DFT results

formula	symmetry	lab value	method	result
LaNb2O6	#12	-	DFT (r2SCAN)	elastic stiffness C44 61.0 GPa; elastic stiffness C55 64.5 GPa; elastic stiffness C66 45.2 GPa; elastic stiffness C15 28.2 GPa; elastic stiffness C25 16.7 GPa; elastic stiffness C35 -10.9 GPa
Ag9In2Mg	#123	-	DFT (r2SCAN)	D(EF) 0.26 per eV per atom
SrSiF	R-3m	-	DFT (r2SCAN)	number of electrons in occupied 3p states per Si atom 3.2; silicon 3p band centre (filled states only, valence band top at zero) -3.07 eV; number of electrons in occupied 2p states per F atom 5.8; fluorine 2p band centre (filled states only, valence band top at zero) -6.83 eV
Pd8RhV2	#12	-	DFT (r2SCAN)	D(EF) 0.77 per eV per atom
Cl8HgTcTl2	#2	-	r2SCAN+rVV10	average Bader charge of Tl 0.78 e; average Bader charge of Hg 0.88 e; average Bader charge of Tc 1.71 e; average Bader charge of Cl -0.52 e
GaPd2Sr8	#8	-	DFT (r2SCAN)	NN Sr–Pd separation 3.07 Å; NN Sr–Ga separation 3.28 Å
CuHfPtRu	#47	-	DFT (r2SCAN)	intensity reflection coefficient at 450 nm 56 %; intensity reflection coefficient at 550 nm 56 %; intensity reflection coefficient at 633 nm 54 %; intensity reflection coefficient at 650 nm 53 %
GaPdRhTi	#119	-	DFT (r2SCAN)	absorptive part of the interband relative permittivity at 0.5 eV 56; absorptive part of the interband relative permittivity at 0.75 eV 35; absorptive part of the interband relative permittivity at 1 eV 28; absorptive part of the interband relative permittivity at 1.25 eV 25; absorptive part of the interband relative permittivity at 1.5 eV 24; absorptive part of the interband relative permittivity at 2 eV 24
CeIrSi2	Cmcm	-	DFT (r2SCAN)	mean Bader basin volume V_Bader of Ce 19.7 Å³; mean Bader basin volume V_Bader of Ir 24.1 Å³; mean Bader basin volume V_Bader of Si 15.3 Å³
Cu3FeTi8	#123	-	DFT (r2SCAN)	Ti 3d projected DOS at the Fermi level (states/eV per Ti atom) 0.52; Fe 3d projected DOS at the Fermi level (states/eV per Fe atom) 0.44; Cu 3d projected DOS at the Fermi level (states/eV per Cu atom) 0.073
Br2I4Rb2U	#12	-	r2SCAN+U	me* 21.00 m_0
LaPPd2Pt	#129	-	DFT (r2SCAN)	reflectance dip wavelength 590 nm; dip reflectance 43 %
C12H34Cl2N2O2	#2	-	r2SCAN+rVV10	ΔE_hull 93 meV per atom; cohesive energy 3.98 eV per atom; theoretical density 1.21 g/cm^3
MgPrRh	#62	-	DFT (r2SCAN)	Pr 5d projected DOS at the Fermi level (states/eV per Pr atom) 0.70; Rh 4d projected DOS at the Fermi level (states/eV per Rh atom) 0.24
Au3Cu2Ge	#123	-	DFT (r2SCAN)	real part of the dielectric constant at a wavelength of 633 nm -16; Im(ε) at 633 nm 15
Ga2GeNb5	#140	-	DFT (r2SCAN)	absorptive part of the interband relative permittivity at 0.5 eV 74; absorptive part of the interband relative permittivity at 0.75 eV 45; absorptive part of the interband relative permittivity at 1 eV 39; absorptive part of the interband relative permittivity at 1.25 eV 31; absorptive part of the interband relative permittivity at 1.5 eV 26; absorptive part of the interband relative permittivity at 2 eV 25
dicalcium ferrite	#46	Ca2Fe2O5 (Pnma): Curie-Weiss temperature -615 K; Ca2Fe2O5 (brownmillerite, Pnma): Néel temperature 725 K (powder)	DFT (r2SCAN)	critical temperature for antiferromagnetic order 712 K; magnetic ordering temperature in the mean-field approximation 1040 K; ΘCW -1020 K; magnon band width 126 meV; highest magnon speed 40 km/s; slowest spin-wave velocity vsw 33 km/s
Sc4MgIr2	R-3m	-	DFT (r2SCAN)	density of states at the Fermi level with spin-orbit coupling 0.77 per eV per atom; E_coh (SOC) 5.07 eV per atom
P2S3Sc6Zn	#12	-	DFT (r2SCAN)	average Bader charge of Sc 1.63 e; average Bader charge of Zn -1.49 e; average Bader charge of P -1.87 e; average Bader charge of S -1.52 e
CeS7Sr3	#44	-	hybrid DFT (HSE06)	calculated smallest valence-to-conduction band separation at the same k-point 2.04 eV; calculated SOC-corrected band gap 1.81 eV; calculated Eg^dir (with SOC) 1.90 eV
ZrTeS4	P2/m	-	r2SCAN+rVV10	NN Zr–S separation 2.58 Å; NN Te–S separation 2.64 Å
Au11LaSn	#12	-	DFT (r2SCAN)	number of electrons in occupied 5d states per La atom 2.0; EF-referenced center of mass of the occupied La 5d partial DOS -3.47 eV; number of electrons in occupied 4f states per La atom 0.2; EF-referenced center of mass of the occupied La 4f partial DOS -2.45 eV; number of electrons in occupied 5d states per Au atom 9.7; EF-referenced center of mass of the occupied Au 5d partial DOS -4.57 eV
MgO6PaSb	#163	-	r2SCAN shifted to the HSE06 gap	long-wavelength limit of the optical refractive index n∞ 1.96; high-frequency dielectric constant 3.84; n at 589 nm 2.00; Δn (long-wavelength limit) 0.003; birefringence value (Δn) at λ = 589 nm 0.003; Abbe value 38
Ca2GaInN2	#99	-	DFT (r2SCAN)	NN Ga–N separation 1.84 Å; NN In–N separation 2.08 Å; NN Ca–N separation 2.36 Å